Calculated properties

trigonal TaCsTeO₆ in P312 by r²SCAN -> E_f -2.06 eV/atom
cubic TiK₂F₆ in Fm3̄m by HSE06 -> E_f -3.39 eV/atom